First-principles data

## ordered Ge0.5Sn2.5N4 (space group Pm, monoclinic), strained +3% in shear between [001] and [010]
PET-OMat-S (machine-learned potential) results
total energy per atom referenced to zero strain: 0.772 meV/atom
stress in shear: 0.899 GPa

## WZrN2 (space group P6_3/mmc, hexagonal)
PET-OMat-S (machine-learned potential) results
heat of formation: -0.82 eV atom⁻¹

## ordered Mg0.25Cd0.25Zn0.5O (space group Amm2, orthorhombic), -1.2% equibiaxial strain in (001)
DFT (PBE) results
volume: 13.9 Å³/atom

## CdSbSnBr (space group Pmmn, orthorhombic), [010] axis strained uniaxially by -1.5%
DFT (r2SCAN) results
density of states within about 0.2 eV of the Fermi energy: 0.241 states/eV per atom